RuF5 + (CH3)3CNH2 → Ru((CH3)3CNH)F4 + HF (protonolysis, gas phase)
functional: PBE0-D3(BJ)//ωB97X-D3(BJ)
remark: the same calculation in ωB97M-V missed its lab check on transition metals' reaction enthalpies
reaction enthalpy ΔHr (298 K): -132.9 kJ mol⁻¹

amorphous InGaZnO_x (In/Ga/Zn molar ratio 3/2/1), H atom (neighbours Ga at 1.53 Å (which has 3 O), In at 2.32 Å (6 O); nearest O at 2.26 and 2.78 Å) at interstitial H (charge -1; as H on metal; nearest metals Ga at 1.5 Å, In at 2.3 Å, Ga at 3.4 Å, Ga at 3.7 Å and Zn at 3.8 Å)
functional: r²SCAN
remark: such values missed their lab check, which had only other elements; a learned potential made the glass; usually not the lowest form at this charge; includes a lasting rearrangement of the glass
electric quadrupole coupling constant C_Q of the ²H nucleus: 0.087 MHz
quadrupolar asymmetry parameter ηQ: 0.11

hydroxylated monoclinic HfO2(-111) with 2.3 singly coordinated and 2.3 bridging OH per nm², after OH-for-Cl exchange at 3.1 per nm², one impact of a neutral 50 eV Ar atom, incident along the normal, aimed at a point 0.1 Å from the highest Hf atom, on a line that passes 1.87 Å from O at the top and 0.10 Å from Hf 1.0 Å below the top, slab at 0 K
functional: r2SCAN molecular dynamics
remark: not checked against measurements; the pseudopotentials make the closest collision's repulsion too high; one trajectory, not a mean
count of broken slab bonds among the remaining atoms after relaxation: 2
number of bonds formed in the slab between the remaining atoms after relaxation: 0.00

bare Ni(111) surface, surface Ni atom (bonded to 9 Ni, and to N of the adsorbate; 0.1 Å above the adsorbate-free surface's top heavy atom; one of 3 alike) beside the adsorbed product of the step Ti(NMe2)4 → Ti(NMe2)3* + NMe2*, coverage 1.20 per nm²
functional: r2SCAN on r2SCAN+rVV10 geometries
remark: the product may have lower forms
ground-state partial charge on Ni from Bader analysis: 0.17 e
net Bader charge of the core-ionized nickel atom, core-hole charge included: 0.28 e
on-site spin magnetic moment μs of Ni (ground state, no core hole): 0.72 μ_B
local spin moment of Ni in the presence of the core hole: -0.01 μ_B
max–min spread in initial-state Ni 2p3/2 chemical shifts among like atoms: 0.18 eV